Crystal  Symmetry  System  Method  Remark  Result
NiSi<sub>2</sub>  No. 225  fluorite-type structure, in tension along [111], other stresses relaxed  DFT (r2SCAN)  -  strain energy (at 1% tensile strain) 1.0 meV/atom; strain energy (at 2.5% tensile strain) 5.9 meV/atom; strain energy (at 5% tensile strain) 20.9 meV/atom; strain energy (at 7.5% tensile strain) 42.4 meV/atom; strain energy (at 10% tensile strain) 69.2 meV/atom; strain energy (at 12.5% tensile strain) 101.8 meV/atom
V_O with added N near the a-SiO<sub>2</sub>/a-InGaZnO<sub>4</sub> interface  -  2.2 Å into the amorphous InGaZnO4 from interface 2  hybrid DFT (HSE06)  one site in one model; this method missed its lab check  isotropic N-14 hyperfine coupling of the atom with the most spin (charge state 0) 37.6 MHz
initially bare Mo(211), after adsorbing 6.2 Br per nm²  -  0.97 nm² cell  r²SCAN+rVV10  from a provisional projection; r2SCAN+rVV10's magnetism here may be an artefact  mean ICOHP of the intact back bonds to Mo before the modification (surface Mo bonded to 1 Br of the added atoms) -2.40 eV; mean ICOHP of the intact back bonds to Mo after the modification (surface Mo bonded to 1 Br of the added atoms) -2.25 eV
α-Al<sub>2</sub>O<sub>3</sub>  -  La-on-Al substitution next to a Ge-on-Al substitution, charge +1, atom: O with 2 Al at 1.85 to 1.90 Å, 1 Ge at 1.93 Å and 1 La at 2.53 Å, 1.9 Å from the defect  HSE06 ΔSCF on r²SCAN geometries  such values missed their lab check  core-level O 1s binding-energy shift (relative to the perfect crystal) 0.25 eV
Be-doped InSb (F-43m, 2.3×10²⁰ cm⁻³, 1.56% of In sites substituted)  -  periodic array of neutral dopants, at the undoped r2SCAN+rVV10 lattice, no spin-orbit coupling  DFT (r2SCAN)  not checked against measurements  shift of the valence band edge on doping (aligned at the host's cores) 0.015 eV; spectral weight kept by the valence band edge 99 %; share of the valence band edge on Be 0.2 %; shift of the conduction band edge on doping (aligned at the host's cores) 0.030 eV; spectral weight kept by the conduction band edge 100 %; share of the conduction band edge on Be 0.4 %
Ti<sub>2</sub>AlN  No. 194  interstitial C, most stable site, C takes a site of N and pushes that atom out, C next to 6 Ti, host N displaced off the lattice sites, C taken from CH4 with release of H2  RPBE on rescaled r²SCAN geometries  not checked against measurements; the lowest interstitial has a host atom off its site, which may take a high barrier to reach; in the undisturbed crystal it would dissolve less, bind to vacancies more strongly and perhaps move faster  solution energy (without zero-point energy) 1.89 eV; solution energy (with zero-point energy from r2SCAN) 1.36 eV
rutile TiO<sub>2</sub>–SiO<sub>2</sub> with (101) superlattice ordering  -  3 and 1 cation planes in turn, stress-free, space group P21/c, the ideal rutile cell's axes  DFT-LDA  the same calculation in PBEsol on the r2SCAN+rVV10 structure missed its lab check  optical permittivity along a 6.28; optical permittivity along b 6.42; optical permittivity along c 7.29
Cl/Si<sub>0.5</sub>Ge<sub>0.5</sub>(100)-(2×1) with two Cl per dimer, one on each atom  -  surface Cl atom (bonded to Si, and to Hf of the adsorbate; 0.9 Å below the adsorbate-free surface's top heavy atom) beside intact adsorbed Hf(NMe2)4, coverage 0.82 per nm²  r²SCAN+rVV10  one random arrangement of the alloy; at best metastable, as a reacted form is lower  bond length Cl-Si 2.35 Å; bond length Cl-Hf (to the adsorbate) 2.77 Å
a single Sb adatom at a close-packed step of Au(100)  -  -  transition-state theory on PBEsol with r²SCAN+rVV10's prefactor  the same calculation in r2SCAN+rVV10 missed its lab check on barriers  rate per path of hopping along the step's foot (25 °C) 19000 s⁻¹; rate per path of hopping along the step's foot (100 °C) 820000 s⁻¹; rate per path of hopping along the step's foot (250 °C) 6e+07 s⁻¹; rate per path of hopping along the step's foot (400 °C) 6.5e+08 s⁻¹
6-atom manganese cluster supported on clean CoSi<sub>2</sub>(111) with Si-Co-Si trilayer termination  -  unreacted with the surface  RPBE  the same calculation in r2SCAN+rVV10 missed its lab check; a larger cell may hold a lower, longer shape; the flat form isn't level  energy of the heaped or upright form less the flat-lying form 0.49 eV
wurtzite AlN(0001) thin film sandwiched between MoSi<sub>2</sub>(110) electrodes under short-circuit conditions  -  8 cation planes thick, tetragonal MoSi2 strained to fit the film, abrupt single-domain model, polarized from bottom to top, with one N vacancy in the outermost layer at the bottom interface, one per 75 Å², neutral cell, planes counted from the interface that the polarization points away from  r²SCAN+rVV10  not checked against measurements; an electrode reconstructed  out-of-plane polar cation-anion offset in cation plane 7 0.59 Å; out-of-plane polar cation-anion offset in cation plane 8 0.62 Å
H at the Cu(111)/N-terminated wurtzite AlN(000-1) coincidence interface  -  one solute atom per 0.72 nm², matched at 13:9 surface cells, rotated by 13.9°, AlN strained by -2.2% and -2.2%  DFT (PBEsol)  not checked against measurements; an idealized interface, with no sites tried inside the AlN; the cell's two interfaces act on each other across the thin layer  segregation energy from an interstitial site in bulk Cu (negative if bound) (most stable site) -0.86 eV
amorphous In-Ga-Zn oxide (In:Ga:Zn = 1:1:2)  -  O atom (bonded to 1 In, 1 Ga and 1 Zn; 3.57 Å from the defect) at interstitial H (charge +1; as a hydroxyl; nearest metals In at 2.7 Å, In at 2.8 Å, Zn at 2.9 Å, Zn at 2.9 Å and Ga at 3.1 Å)  HSE06 on r²SCAN geometries  such values missed their lab check; a learned potential made the glass  quadrupole coupling C_Q of ¹⁷O 3.98 MHz
monoclinic HfO<sub>2</sub>  No. 14  Os-on-Hf substitution, charge -1, spin 1/2, about C1 symmetry, nucleus: O with 1 Os at 2.01 Å and 2 Hf at 2.01 to 2.12 Å, 2.01 Å from the atom with the most spin  hybrid DFT (HSE06)  -  isotropic ¹⁷O hyperfine coupling a -1.81 MHz; axial ¹⁷O hyperfine coupling b (A∥ = a + 2b) -6.01 MHz; quadrupole coupling eQVzz/h of ¹⁷O -3.46 MHz; field-gradient asymmetry η 0.56; net spin on the atom (in its Voronoi cell) 0.041 electrons; net p spin on the atom (in its PAW sphere) 0.017 electrons
surface reaction HCl(a) → Cl(a) + H(a) over Si-terminated IrSi(011) (cell axes b < a < c) precovered by F at 12.7 per nm²  -  1.57 nm² cell  harmonic transition-state theory on optB88-vdW//rev-vdW-DF2  the same calculation in rev-vdW-DF2 missed its lab check on clean surfaces' barriers; the layer has a lower arrangement that the search missed; the surface itself rearranges; counts from the reactant's rearranged layer; the search may have missed a lower arrangement of the layer; may include a further rebuilding of the surface; the layer is metastable; any barrier to entering the layer is left out; only an estimate, as no saddle converged  log10 of the reaction probability per collision from the gas (300 °C, if the layer doesn't block it) -2.6
sinoite (Si<sub>2</sub>N<sub>2</sub>O)  -  interstitial Pd, in the lowest form on its migration path  hybrid DFT (HSE06)  a rival form or path lies close; not checked against measurements  relaxation volume (charge +1, Fermi level at the valence band top) 0.8 Å³; relaxation volume (charge +1, Fermi level at the conduction band bottom) 10.1 Å³
amorphous In-Ga-O with In:Ga = 1:2  -  In atom (bonded to 5 O; 3.97 Å from the defect) at interstitial H (charge +1; as a hydroxyl; nearest metals Ga at 2.6 Å, Ga at 2.6 Å, Ga at 2.7 Å, Ga at 3.1 Å and In at 3.3 Å)  HSE06 on r²SCAN geometries  such values missed their lab check, which had only other elements; a learned potential made the glass; includes a lasting rearrangement of the glass  quadrupole coupling C_Q of ¹¹⁵In 208 MHz
N_O defect near the Al<sub>2</sub>O<sub>3</sub>-on-GaN(0001) interface  -  1.1 Å into the amorphous Al2O3 from interface 2, the N face, (000-1), of GaN against Al2O3, at a site bonded to 3 Al  HISS  one site in one model; the same calculation in HSE06 missed its lab check  transition level above valence band of GaN (+1/0) 0.85 eV; transition level above valence band of GaN (0/-1) 2.33 eV
short-circuited CoSi<sub>2</sub>(001)/Hf<sub>0.5</sub>Zr<sub>0.5</sub>O<sub>2</sub>(001)/CoSi<sub>2</sub>(001) capacitor with a ferroelectric Pca2_1 film and Si-terminated electrodes  -  8 cation planes thick, ordered alloy, fluorite-type CoSi2 strained to fit the film, abrupt single-domain model, polarization counted from cubic fluorite, with 1 O added for each outermost cation at its top interface  RPBE on r²SCAN+rVV10 geometries  not checked against measurements; the electrode is strained by up to 5.1%; an electrode reconstructed  difference between the polarities in the two interfaces' mean electron barrier (polarized up minus down) -0.13 eV; energy difference between the polarities (polarized up minus down) -0.20 J/m²
elementary step Ir(hfac)(CO)<sub>2</sub>* → Ir(hfac)(CO)* + CO* on B-precovered Ir(111) (23.0 B/nm²)  -  1.61 nm² cell, hfac: hexafluoroacetylacetonate  rev-vdW-DF2  the layer has a lower arrangement that the search missed; the surface itself rearranges; the layer rearranges into a higher form than its reference, and a lower one may exist; the search may have missed a lower arrangement of the layer  Ir-C distance in the transition state (breaking bond) 3.44 Å; magnitude of the transition state's imaginary frequency (rigid slab) 97 cm-1; net Bader charge on the adsorbate in the transition state -2.67 e; zero-point correction to the forward barrier -0.06 eV
an O vacancy near the interface of Al2O3 on 4H-SiC(0001)  -  5.4 Å into the amorphous Al2O3 from interface 1, the Si face, (0001), of 4H-SiC against Al2O3, total charge +1, reaction: H in the O vacancy → the vacancy + H on a nearby anion  HSE06 + transition-state theory with a kT/h prefactor  one path at one site in one model; not checked against measurements  log10 of the zero-point-corrected forward rate per second (at 125 °C) -15.0; log10 of the zero-point-corrected forward rate per second (at 400 °C) -3.4
a-InGaZnO<sub>4</sub> (cooling rate 3 K/ps)  -  Ga atom (with a share of the trapped electrons; neighbours O at 1.83 and 1.90 Å; H at 1.65 Å; nearest metal In at 2.86 Å; 1.37 Å from the defect) at an O vacancy with one H 2.3 Å away (charge -1; as H on metal; the missing O was bonded to 2 In and 1 Ga; the metals nearest to the vacant site are Ga at 1.4 Å, In at 1.8 Å, In at 2.2 Å, Ga at 3.3 Å and Zn at 3.5 Å)  DFT (r2SCAN)  a learned potential made the glass; metals trap two of the electrons, and in HSE06 such forms are almost never as stable as charge +1  gain of s electrons in the atom's sphere (relative to the same atom without the defect) 0.10
the aqueous half-reaction [Ru(C6H5O7)(H2O)3] + e⁻ ⇌ [Ru(C6H5O7)(H2O)3]⁻  -  ligand, in any protonation state: citrate  ωB97M-V/SMD//B3LYP-D4 with no outer waters and a literature proton hydration energy  this method missed its lab check; the method's mean absolute error on like measurements is 0.49 V  standard reduction potential vs SHE -0.01 V
aqueous cleavage of the Si-B bond of SiH2(OH)-BH3⁻ (a cluster model of boron-doped silicon) by F⁻ with NH4⁺  -  3 further explicit waters, etchant at 1 mol/L, its parts already together, direct path with no adduct  DLPNO-CCSD(T)/CBS//B3LYP-D4 plus ωB97M-V/SMD solvation  this method missed its lab check  Gibbs energy of the reactant complex relative to the separated reactants (25 °C) 26.1 kJ/mol; Gibbs energy of the first transition state relative to the separated reactants (2 H transfers, 25 °C) 127.4 kJ/mol; Gibbs energy of the first intermediate relative to the separated reactants (with the bond whole, 25 °C) 58.7 kJ/mol; Gibbs energy of the second transition state relative to the separated reactants (2 H transfers, 25 °C) 72.0 kJ/mol; Gibbs energy of the second intermediate relative to the separated reactants (with the bond whole, 25 °C) 51.9 kJ/mol; Gibbs energy of the third transition state relative to the separated reactants (Si-F forms and Si-B breaks, 25 °C) 63.3 kJ/mol